DFT results

With DFT (PBEsol), we obtain for GaAlAsSb (Pmm2) (on the lattice of GaAlPSb) (remark: without LO-TO splitting) a maximum zone-center phonon frequency (no LO-TO splitting) of 365 1/cm.
Calculations on marcasite-type ruthenium diarsenide (under uniaxial strain of +0.5% in the [010] direction) with SevenNet-0 (machine-learned potential) (remark: without LO-TO splitting) yield a maximum zone-center phonon frequency (no LO-TO splitting) of 227 1/cm.
Calculations on tetragonal AlTa (P4/mmm) with PET-OMat-S (machine-learned potential) (remark: without LO-TO splitting) yield a maximum zone-center phonon frequency (no LO-TO splitting) of 296 1/cm.
With PET-OMat-S (machine-learned potential), we obtain for cubic nickel disilicide (Fm-3m) (under uniaxial strain of +2.4% in the [001] direction) (remark: without LO-TO splitting) a maximum zone-center phonon frequency (no LO-TO splitting) of 301 1/cm.